Q: What does DFT-PBEsol give for ordered Ge<sub>1.5</sub>Si<sub>1.5</sub>N<sub>4</sub> (space group P-6, no. 174)?
A: The a-axis length is 7.837 Å and the cell parameter along the c axis is 2.996 Å.

Q: What does PBE+D3(BJ) give for a Cl<sub>S</sub> center (site 2 of 5) in TiSn<sub>2</sub>S<sub>5</sub>Se (space group P3m1, no. 156) (1 of 20 replaced)?
A: The a-axis length is 3.610 Å, the cell parameter along the c axis is 17.40 Å, the ⟨d⟩ from the doped site to its 3 NNs is 2.730 Å and the relative change in mean atomic volume is 0.622 %.

Task: estimate the DFT-r2SCAN result for ordered Hf<sub>0.4</sub>Ti<sub>0.6</sub>N (space group I4/mmm, no. 139).
Answer: a-axis length 3.095 Å and cell parameter along the c axis 21.84 Å

Task: estimate the DFT-PBE result for ordered In<sub>0.25</sub>Al<sub>0.75</sub>N (space group P3m1, no. 156).
Answer: a-axis length 3.230 Å and cell parameter along the c axis 10.54 Å

Experiment gives MnGeO3 (R-3) a = 5.015 Å (ilmenite, high-pressure phase).
Task: estimate the DFT-PBEsol result for ilmenite-type MnGeO3 (space group R-3).
Answer: a-axis length 5.011 Å and cell parameter along the c axis 14.32 Å

Task: estimate the DFT (LDA) result for HfNbSiGeO<sub>8</sub> (space group I-4m2, no. 119).
Answer: a-axis length 6.553 Å and cell parameter along the c axis 6.030 Å

Q: What does DFT-PBE give for In3AlGaN2Sb3 (space group Cm)?
A: The a-axis length is 21.19 Å, the lattice constant b is 4.003 Å, the cell parameter along the c axis is 5.854 Å, the ρ is 5.802 g/cm3, the ⟨d<sub>NN</sub>⟩ is 2.282 Å and the cell angle beta (conventional cell) is 105.8 degrees.

Task: estimate the DFT-PBEsol result for O substituting for N (next to 1 Hf and 5 Zr) in Hf3Zr4C2N5 (space group I4mm) (10% O).
Answer: a-axis length 3.223 Å, cell parameter along the c axis 31.99 Å, ⟨d⟩ from the doped site to its 6 NNs 2.304 Å and relative change in mean atomic volume -0.019 %